Calculated properties

| formula | symmetry | system | theory | result |
|---|---|---|---|---|
| BaLa2Ir | R-3m | - | TM | theoretical band gap 0.00 eV |
| In7Te10 | R32 | biaxially strained by +0.75% in the (0001) plane | r²SCAN | energy relative to the unstrained cell 0.326 meV/atom; mean in-plane stress, positive in tension 0.209 GPa |